{"compound": "SrLaGa2(010)", "space_group": "P21/m, #11", "system": "film thickness 8.7 Å", "method": "r2SCAN", "density of states within about 0.2 eV of the Fermi energy [states/eV per atom]": 0.918}
{"compound": "RuCuAl2(110)", "space_group": "Fm-3m, #225", "system": "film thickness 8.4 Å", "method": "BEEF-vdW", "density of states within about 0.2 eV of the Fermi energy [states/eV per atom]": 0.412}
{"compound": "PtPd2Au(11-20)", "space_group": "C2/m, #12", "system": "film thickness 8.3 Å", "method": "MGGAC", "density of states within about 0.2 eV of the Fermi energy [states/eV per atom]": 1.346}
{"compound": "Ag3Cu2", "space_group": "R-3m, #166", "method": "LDA", "density of states within about 0.2 eV of the Fermi energy [states/eV per atom]": 0.273}
{"compound": "MgLaPt4Al2", "space_group": "R-3m", "system": "(11-20) surface, 10.7 Å film", "method": "TASK", "density of states within about 0.2 eV of the Fermi energy [states/eV per atom]": 0.348}
{"compound": "CrIr2Pd(11-20)", "space_group": "R-3m, #166", "system": "film thickness 13.4 Å", "method": "vdW-DF-C09", "density of states within about 0.2 eV of the Fermi energy [states/eV per atom]": 0.992}
{"compound": "CeNi2As2", "space_group": "P4/nmm", "system": "(100) surface, 8.3 Å film", "method": "PBEsol", "density of states within about 0.2 eV of the Fermi energy [states/eV per atom]": 1.750}
{"compound": "VCo3Ga2(110)", "space_group": "P4/mmm, #123", "system": "film thickness 11.4 Å", "method": "r2SCAN", "density of states within about 0.2 eV of the Fermi energy [states/eV per atom]": 0.742}
{"compound": "Ta2Ni5(110)", "space_group": "Ibam, #72", "system": "film thickness 11.0 Å", "method": "LDA", "density of states within about 0.2 eV of the Fermi energy [states/eV per atom]": 0.744}
{"compound": "YbIr", "system": "thin film exposing the (110) face, around 12 angstroms thick, outermost iridium swapped out for palladium", "method": "PBEsol", "remark": "doubtful", "density of states within about 0.2 eV of the Fermi energy [states/eV per atom]": 0.457}
{"compound": "Y8Ti", "space_group": "I4/mmm", "method": "r²SCAN+D3(BJ)-ATM+SOC", "density of states within about 0.2 eV of the Fermi energy [states/eV per atom]": 1.521}
{"compound": "Ba2RhNi2(11-20)", "space_group": "R-3m, #166", "system": "film thickness 6.3 Å", "method": "PBEsol", "density of states within about 0.2 eV of the Fermi energy [states/eV per atom]": 1.238}